Zr4PdGa [P4/mcc]
functional: r²SCAN
cell volume per atom: 20.3 Å^3/atom

Ta4W3Ir [Pmmm]
functional: r²SCAN
cell volume per atom: 16.6 Å^3/atom

Sn3VBr8 [R-3m]
functional: r2SCAN+U+rVV10
cell volume per atom: 32.2 Å^3/atom

Tl6Br3ClF2 [C2/m]
functional: r2SCAN+rVV10
cell volume per atom: 29.2 Å^3/atom

CrIr [Cmmm]
functional: r²SCAN
cell volume per atom: 13.4 Å^3/atom

Cu5Si2 [Cmcm]
functional: r²SCAN
cell volume per atom: 12.5 Å^3/atom

KAg2VBr6 [P1]
functional: r2SCAN+U+rVV10
cell volume per atom: 28.2 Å^3/atom

HgSbI3 [R-3]
functional: r2SCAN+rVV10
cell volume per atom: 43.4 Å^3/atom

Rb2Li2ThTe4 [C2/m]
functional: r2SCAN+rVV10
cell volume per atom: 34.2 Å^3/atom

Ta2NiAs [Amm2]
functional: r²SCAN
cell volume per atom: 15.2 Å^3/atom

Cs3HgMn2Br9 [R3m]
functional: r2SCAN+U+rVV10
cell volume per atom: 32.8 Å^3/atom

YZr11 [P6/mmm]
functional: r²SCAN
cell volume per atom: 24.1 Å^3/atom